{"compound": "defect complex of an oxygen vacancy and an added chlorine atom near the a-Al2O3/a-SiO2 heterointerface", "system": "1.2 Å into the amorphous Al2O3 from interface 1", "method": "HISS", "remark": "one site in one model; includes a wider rearrangement of the stack; not checked against measurements", "binding energy (positive if bound) relative to a free Cl atom (charge +1 before and after) [eV]": 4.32, "binding energy (positive if bound) relative to a free Cl atom (charge 0 before and after) [eV]": 3.09, "binding energy (positive if bound) relative to a free Cl atom (Fermi level at the CBM of amorphous Al2O3) [eV]": 4.37}